| Formula | Case | Theory | Remark | Energy relative to the bulk β (C2/m) phase and free H2O at 0 K [meV per cation] |
|---|---|---|---|---|
| β-Ga<sub>2</sub>O<sub>3</sub>(-201) slab in vacuum (6 cation layers, bulk space group C2/m) | indexed using lattice parameters 12.2, 3.0 and 5.8 Å, 2×1 simulation cell, 4 H<sub>2</sub>O per 45 Å² added to each of the two surfaces | r2SCAN+rVV10 | not checked against measurements | -144.5 |